{"formula": "hexafluoroacetylacetone (enol) adsorbed on fluorinated monoclinic ZrO2(-111), with 18.0 F per nm²", "case": "0.75 intact molecules per nm²", "xc": "RPBE-D3//r²SCAN+rVV10", "remark": "not checked against measurements; the surface is metastable, as it has a lower form; a bond of the surface opens", "adsorbate binding energy Eb (more negative = stronger binding) [eV]": -1.47}
{"formula": "α-GaN", "case": "complex formed by a N-site vacancy and a Be atom occupying a Ga lattice site (V_N–Be_Ga), lowest formation energy configuration for each q", "xc": "r²SCAN", "remark": "not checked against measurements", "lowest eigenvalue of the elastic dipole tensor in charge state +2, with the Fermi level at the VBM (positive for lattice expansion) [eV]": -1.8, "intermediate principal value of the force dipole tensor (elastic dipole, positive for dilation of the crystal) in the +2 charge state, EF at the valence band top [eV]": 5.2, "largest principal value of the elastic dipole tensor in charge state +2 with the Fermi level at the VBM (positive for lattice expansion) [eV]": 9.3}
{"formula": "ligand redistribution SiF4(g) + AlI3(g) → SiF3I(g) + AlFI2(g)", "xc": "transition-state theory with Eckart tunneling on ωB97M-V//ωB97X-D3(BJ)", "remark": "not checked against measurements", "log10 of the fraction of collisions leading to reaction at 100 °C (high-pressure limit)": -10.6, "log10 of the fraction of collisions leading to reaction at 200 °C (high-pressure limit)": -9.5, "log10 of the fraction of collisions leading to reaction at 300 °C (high-pressure limit)": -8.7, "log10 of the fraction of collisions leading to reaction at 400 °C (high-pressure limit)": -8.1}
{"formula": "amorphous In-Zn-O with In:Zn = 5:1", "case": "In atom (bonded to 6 O at 2.08 to 2.53 Å), undefected host, quenched structure no. 6", "xc": "HSE06 on r²SCAN geometries", "remark": "such values missed their lab check, which had only other elements; a learned potential made the glass", "¹¹⁵In NMR quadrupolar coupling parameter C_Q [MHz]": 349}
{"formula": "reaction MoHCp(CO)3* + O* → MoHCp(CO)2* + CO2* on Mo(110) precovered with 11.4 O per nm²", "case": "1.75 nm² surface supercell", "xc": "RPBE//rev-vdW-DF2", "remark": "a bond is so stretched that an adsorbate may be little more than its pieces; it may split as it lands; the layer rearranges into a lower form than its reference; the layer has a lower arrangement that the search missed; the barrier may be far too high, as the path may not begin at the reactant's lowest pose; the layer rearranges into a higher form than its reference, and a lower one may exist", "ΔE‡ from the separately adsorbed reactants [eV]": 2.75}
{"formula": "low-density a-InGaZnO4 model with ρ = 5.24 g·cm⁻³", "case": "In atom (bonded to 5 O; 3.77 Å from the defect) at an O vacancy holding two H (charge 0; as two H on metals; the missing O was bonded to 1 In, 1 Ga and 1 Zn; nearest metals Ga at 1.7 Å, Zn at 2.0 Å, In at 2.6 Å, Zn at 3.0 Å and In at 3.6 Å)", "xc": "HSE06 on r²SCAN geometries", "remark": "such values missed their lab check, which had only other elements; a learned potential made the glass; includes a lasting rearrangement of the glass", "¹¹⁵In NMR quadrupolar coupling parameter C_Q [MHz]": -379}
{"formula": "single-layer MoS2", "case": "one impact of a neutral 50 eV Ar atom, approach at 75° from perpendicular, extrapolated incoming path passing two first-layer S atoms at 1.74 and 1.81 Å, target temperature 0 K, depth increasing inward from the highest host atom", "xc": "r²SCAN molecular dynamics", "remark": "one trajectory, not a mean", "r(projectile–nearest atom) at t = 26 fs [Å]": 2.67, "r(projectile–nearest atom) at t = 30.2 fs [Å]": 2.67, "r(projectile–nearest atom) at t = 44.6 fs [Å]": 2.02, "r(projectile–nearest atom) at t = 51.6 fs [Å]": 2.38, "r(projectile–nearest atom) at t = 77.8 fs [Å]": 2.20, "r(projectile–nearest atom) at t = 99.6 fs [Å]": 3.07}
{"formula": "Ti", "sg": "No. 194", "case": "freestanding NW (wire axis ∥ [0001], D = 0.58 nm), longitudinal transport at 300 K, 7 atoms per period", "xc": "RPBE on rescaled r²SCAN geometries", "remark": "not checked against measurements; partly reconstructed from the ideal cut; a lower magnetic state may have been missed; gapped, so only thermal carriers conduct and the value is very unsure", "ballistic Landauer conductance [G₀]": 0.655, "ballistic Landauer conductance per cross-sectional area G/A [×10¹⁵ S/m²]": 0.190, "conductance per unit cross section relative to bulk in the ballistic limit": 0.276, "conductivity relative to bulk at the same constant relaxation time": 0.109, "ratio of majority-spin to total ballistic conductance [%]": 33}
{"formula": "wurtzite polymorph of AlN with As substituting for 4.17 of every 100 anions", "case": "stress: 0, cell: Al48N46As2, polarization reversal path: lowest found without constraints, formula units switched: 48", "xc": "HSE06 on r²SCAN+rVV10 geometries", "remark": "not checked against measurements", "polarisation switching barrier [meV per formula unit]": 92.8}
{"formula": "reaction Ir(EtCp)(cod)* → Ir(EtCp)* + cod* on Ir(111) precovered with 5.6 NH per nm²", "case": "1.61 nm² cell, cod: 1,5-cyclooctadiene", "xc": "harmonic transition-state theory on optB88-vdW//rev-vdW-DF2", "remark": "the same calculation in rev-vdW-DF2 missed its lab check on clean surfaces' barriers; the layer has a lower arrangement that the search missed; the search may have missed a lower arrangement of the layer; the path may rise further; only an estimate, as no saddle converged; may be too fast, as any rise to the separated fragments isn't counted; DFT didn't follow the whole path", "base-10 logarithm of the forward reaction rate constant in s⁻¹ at 200 °C": -10.9, "base-10 logarithm of the forward reaction rate constant in s⁻¹ at 300 °C": -6.6, "base-10 logarithm of the forward reaction rate constant in s⁻¹ at 400 °C": -3.6, "log₁₀ of the reaction probability per gas-surface collision at 300 °C, without blocking by the layer": -13.5}
{"formula": "gas-phase conversion of WO2(CH3O)Cl to WO2(CH3O)2 via protonolysis by CH3OH with release of HCl", "xc": "transition-state theory with Eckart tunneling on PW6B95-D3(BJ)//ωB97X-D3(BJ)", "remark": "the same calculation in ωB97M-V missed its lab check on rates", "log10 of the high-pressure-limit rate constant (cm³ molecule⁻¹ s⁻¹) at 100 °C": -18.5, "log10 of the high-pressure-limit rate constant (cm³ molecule⁻¹ s⁻¹) at 200 °C": -17.8, "log10 of the high-pressure-limit rate constant (cm³ molecule⁻¹ s⁻¹) at 300 °C": -17.2, "log10 of the high-pressure-limit rate constant (cm³ molecule⁻¹ s⁻¹) at 400 °C": -16.8}
{"formula": "Hf1 N1", "sg": "No. 225", "case": "vacancy-assisted Ge migration, Hf-site species + V_Hf pair, chemical-potential range cut off by elemental precipitation or spontaneous vacancies, stability against other compounds not imposed", "xc": "PBEsol on r²SCAN geometries", "remark": "the same calculation in r2SCAN missed its lab check; diffusion in real samples may be far faster", "activation energy of diffusion with equilibrium vacancies, Hf-rich [eV]": 5.24, "activation energy of diffusion with equilibrium vacancies, N-rich [eV]": 3.34}
{"formula": "amorphous Ga-Zn oxide (Ga:Zn = 2:1)", "case": "O atom (bonded to 3 Ga; 2.75 Å from the defect) at an O vacancy (charge +2; the missing O was bonded to 2 Ga and 1 Zn; nearest metals Ga at 2.3 Å, Ga at 2.5 Å, Ga at 2.6 Å, Zn at 3.1 Å and Ga at 3.4 Å)", "xc": "r²SCAN", "remark": "not checked against measurements; a learned potential made the glass; without the cell's charged background, about 0.2 eV higher per unit of positive charge; with the core hole its sign may differ", "initial-state O 1s core-level binding energy shift relative to the O average in the defect-free film [eV]": 0.75, "O 1s binding energy shift in the initial-state approximation, relative to the same atom without the defect [eV]": 0.12}
{"formula": "Y-doped, O-deficient tetragonal Hf0.5Zr0.5O2 (P42/nmc) with Y on 12.5% of cation sites and compensating vacancies on 3.12% of O sites", "case": "lattice-matched to the polar phase's (111) plane under 0% biaxial strain, own minimum-energy orientation, cation disorder from a single Hf14Zr14Y4O62 SQS", "xc": "HSE06 on r²SCAN+rVV10 geometries", "remark": "the same calculation in r2SCAN+rVV10 missed its lab check; the tetragonal cell is distorted, and is tetragonal only on average", "ΔE relative to the polar Pca2_1 film [meV per formula unit]": -15.8}
{"formula": "a shorted capacitor of wurtzite Al0.67Sc0.33N (0001) between Pt(111) electrodes", "case": "8 cation planes thick, ordered alloy with zigzag chains of the rarer cation, fcc Pt strained to fit the film, abrupt single-domain model, with 1 N removed and 1 O added for each outermost cation at its top interface, polarized toward the top interface, planes counted from the interface that the polarization points away from", "xc": "r²SCAN+rVV10", "remark": "not checked against measurements", "PDOS of cation plane 7 at the Fermi level [per eV per cation]": 0.0024, "PDOS of cation plane 8 at the Fermi level [per eV per cation]": 0.052}
{"formula": "4H-SiC", "sg": "No. 186", "case": "complex formed by a Ti atom occupying a Si lattice site and a S atom occupying a C lattice site (Ti_Si–S_C), lowest formation energy configuration for each q", "xc": "HSE", "remark": "not checked against measurements", "trap level Et − Ev (+2/+1) [eV]": 1.91, "dε(+2/+1)/dP, referenced to the VBM [meV/GPa]": 9, "shift per unit pressure of the (+2/+1) trap depth measured from the conduction band edge, EC − ET [meV/GPa]": -6}
{"formula": "Ti on In's site near the interface of amorphous HfO2 on amorphous In2O3", "case": "3.0 Å into the amorphous In2O3 from interface 1", "xc": "HSE", "remark": "one site in one model; a metastable level; the glass itself may hold the carrier", "Et − Ev (+2/+1), a-In2O3 [eV]": 0.92}
{"formula": "single F adatom on 1L-WS2", "xc": "HSE06//r²SCAN+rVV10", "remark": "the same calculation in r2SCAN+rVV10 missed its lab check on barriers", "lowest hopping diffusion barrier [eV]": 0.642}
{"formula": "the reaction Ru(C6H6)(chd)* → Ru(chd)* + C6H6* on Ru(0001) precovered with 7.5 CO per nm²", "case": "1.59 nm² cell, chd: 1,3-cyclohexadiene", "xc": "harmonic transition-state theory on optB88-vdW//rev-vdW-DF2", "remark": "the same calculation in rev-vdW-DF2 missed its lab check on clean surfaces' barriers; the path may rise further; only an estimate, as no saddle converged; may be too fast, as any rise to the separated fragments isn't counted", "base-10 logarithm of the forward reaction rate constant in s⁻¹ at 200 °C": 3.5, "base-10 logarithm of the forward reaction rate constant in s⁻¹ at 300 °C": 5.0, "base-10 logarithm of the forward reaction rate constant in s⁻¹ at 400 °C": 6.0}
{"formula": "gas-phase ligand exchange Ni(acac)2 + Al(CH3)2Cl → Ni(acac)Cl + Al(acac)(CH3)2", "case": "acac: acetylacetonate", "xc": "transition-state theory with Eckart tunneling on ωB97M-V//ωB97X-D3(BJ)", "remark": "not checked against measurements; in ωB97M-V at 300 °C it's limited by collisions, so only an upper bound; a ground state's spin is unsure; overstated, as the saddle lies below the reactants", "log10 of the high-pressure-limit rate constant (cm³ molecule⁻¹ s⁻¹) at 100 °C": -9.6, "log10 of the high-pressure-limit rate constant (cm³ molecule⁻¹ s⁻¹) at 200 °C": -9.5, "log10 of the high-pressure-limit rate constant (cm³ molecule⁻¹ s⁻¹) at 300 °C": -9.7, "log10 of the high-pressure-limit rate constant (cm³ molecule⁻¹ s⁻¹) at 400 °C": -10.5}
{"formula": "wurtzite CdSe", "sg": "No. 186", "case": "Ir atom occupying a Cd lattice site (Ir_Cd)", "xc": "r²SCAN+rVV10 with HSE06 band edges", "remark": "spin-orbit coupling matters here, and is left out; less sure for a partly filled d or f shell; a charge may not be stable", "trap level Et − Ev (+2/+1) [eV]": 0.29, "trap depth Ec − Et (+2/+1) [eV]": 1.30}
{"formula": "the aqueous cleavage of the Si-O bond of SiH2(GeH3)-OH (a cluster model of SiGe) by OH⁻", "case": "3 further explicit waters, etchant at 1 mol/L, associative path", "xc": "r²SCAN-D4/SMD//B3LYP-D4", "remark": "this method missed its lab check; the change with temperature is unreliable", "base-10 logarithm of the per-bond Eyring rate in s⁻¹ at 80 °C and an etchant concentration of 1 mol L⁻¹": 4.6}
{"formula": "amorphous Ga-Zn-O with Ga:Zn = 1:5", "case": "Zn atom (neighbours O at 1.90, 1.94 and 2.01 Å; nearest metal Ga at 2.86 Å; 1.89 Å from the defect) at an O vacancy holding one H (charge 0; as H on metal; the missing O was bonded to 1 Ga and 2 Zn; nearest metals Ga at 1.6 Å, Zn at 1.9 Å, Zn at 1.9 Å, Zn at 2.9 Å and Ga at 3.2 Å)", "xc": "r²SCAN", "remark": "a learned potential made the glass; it may ionize in a larger cell; this form is never the stable one in HSE06", "site-projected s spin magnetisation (PAW sphere) [electrons]": 0.027, "p spin population ρp inside the atom's PAW sphere [electrons]": 0.033, "l = 2 spin population in the atom's PAW augmentation sphere [electrons]": 0.011}
{"formula": "transition state of the gas-phase abstraction Ru(EtCp)(dmpd) + F → Ru(CH3C(CH2)CHC(CH2)CH2)(EtCp) + HF", "case": "doublet path; dmpd: 2,4-dimethylpentadienyl", "xc": "ωB97X-D3(BJ)", "distance between the C and H atoms of the bond being broken [Å]": 1.31, "order of the breaking carbon-hydrogen bond from Mayer analysis": 0.57, "r_F–H (forming bond) [Å]": 1.24, "Mayer bond index for the forming F-H bond": 0.38}